{"formula": "(110) intermetallic PtPdCu2 surface", "sg": "Fm-3m, #225", "case": "thickness t = 4.2 Å", "xc": "r2SCAN", "surface formation energy [J/m²]": 1.70}
{"formula": "TiNi5", "sg": "Cmmm", "case": "(010) surface, 21.1 Å film", "xc": "EAM (force field)", "surface formation energy [J/m²]": 1.84}
{"formula": "Ca2Cu2Ga", "sg": "Immm", "case": "(100) surface, 8.5 Å film", "xc": "mBEEF", "remark": "doubtful: it includes the strain energy of another functional's geometry", "surface formation energy [J/m²]": 0.86}
{"formula": "Ag2ClBr", "sg": "I-42d", "case": "(110) surface, 8.5 Å film", "xc": "r2SCAN", "surface formation energy [J/m²]": 0.11}
{"formula": "BaSrZnP2 (barium strontium zinc phosphide)", "sg": "Cmc21, #36", "case": "(010)-oriented surface, thickness t = 8.3 Å", "xc": "r2SCAN", "surface formation energy [J/m²]": 0.71}
{"formula": "InAl3As2Sb2", "sg": "P3m1", "case": "(11-20) surface, 6.4 Å film", "xc": "MACE-MPA-0 (machine-learned potential)", "surface formation energy [J/m²]": 0.37}
{"formula": "Mg2ZnN2 (magnesium zinc nitride)", "sg": "I4/mmm, #139", "case": "(110)-oriented surface, thickness t = 8.8 Å", "xc": "HSE03", "remark": "doubtful: it includes the strain energy of another functional's geometry", "surface formation energy [J/m²]": 0.62}
{"formula": "ScIn3S6 (scandium indium sulfide)", "sg": "P21/m, #11", "case": "(010)-oriented surface, thickness t = 3.8 Å", "xc": "PET-OMat-S (machine-learned potential)", "surface formation energy [J/m²]": 0.12}
{"formula": "Mg2BiN", "sg": "R-3m", "case": "(11-20) surface, 9.9 Å film", "xc": "r2SCAN", "surface formation energy [J/m²]": 1.11}
{"formula": "(100) intermetallic Hf2Ti4In3 surface", "sg": "C2/m, #12", "case": "thickness t = 13.8 Å", "xc": "PBEsol", "surface formation energy [J/m²]": 1.77}
{"formula": "(10-11) intermetallic Pd2NiSn4 surface", "sg": "R-3m, #166", "case": "thickness t = 14.4 Å", "xc": "PET-OMat-S (machine-learned potential)", "surface formation energy [J/m²]": 0.63}
{"formula": "V5Pd", "sg": "C2/m", "case": "(100) surface, 17.7 Å film", "xc": "MEAM (force field)", "surface formation energy [J/m²]": 2.71}
{"formula": "W6Ni7", "sg": "R-3m", "case": "(10-11) surface, 12.1 Å film", "xc": "EAM (force field)", "surface formation energy [J/m²]": 2.70}
{"formula": "(110) intermetallic Sc3RhGa2 surface", "sg": "P4/mmm, #123", "case": "thickness t = 9.3 Å", "xc": "PET-OMAD-S (machine-learned potential)", "surface formation energy [J/m²]": 1.36}
{"formula": "InAl4P2As3", "sg": "Cm", "case": "(010) surface, 4.0 Å film", "xc": "HSE06", "surface formation energy [J/m²]": 0.64}
{"formula": "(11-20) intermetallic YScAu2Ga2 surface", "sg": "P-3m1, #164", "case": "thickness t = 8.8 Å", "xc": "PBEsol", "surface formation energy [J/m²]": 1.59}
{"formula": "Rh2NiGa3", "sg": "P4/mmm", "case": "(101) surface, 11.3 Å film", "xc": "MACE-MPA-0 (machine-learned potential)", "surface formation energy [J/m²]": 1.62}
{"formula": "(11-20) intermetallic MgCu2In surface", "sg": "P63/mmc, #194", "case": "thickness t = 10.9 Å", "xc": "PBEsol", "surface formation energy [J/m²]": 1.19}
{"formula": "Y5SnS4 (yttrium tin sulfide)", "sg": "I4/m, #87", "case": "(110)-oriented surface, thickness t = 12.5 Å", "xc": "MACE-MPA-0 (machine-learned potential)", "surface formation energy [J/m²]": 0.82}
{"formula": "BaPtGe (barium platinum germanide)", "sg": "P213, #198", "case": "(001)-oriented surface, thickness t = 10.1 Å", "xc": "PET-OMAD-S (machine-learned potential)", "surface formation energy [J/m²]": 0.88}
{"formula": "(10-10) intermetallic Nb2RhAl3 surface", "sg": "P63/mmc, #194", "case": "thickness t = 9.0 Å", "xc": "HSE12", "remark": "doubtful: it includes the strain energy of another functional's geometry", "surface formation energy [J/m²]": 2.00}
{"formula": "(110) chalcopyrite-ordered Ga2AsSb surface", "case": "thickness t = 6.3 Å", "xc": "PBEsol", "surface formation energy [J/m²]": 0.64}
{"formula": "(010) intermetallic Sc5ZrRh6 surface", "sg": "Cmmm, #65", "case": "thickness t = 13.5 Å", "xc": "PET-OMAD-S (machine-learned potential)", "surface formation energy [J/m²]": 1.55}
{"formula": "(100) BiSO3F surface", "sg": "P21/m, #11", "case": "thickness t = 9.1 Å", "xc": "SevenNet-0 (machine-learned potential)", "surface formation energy [J/m²]": 0.21}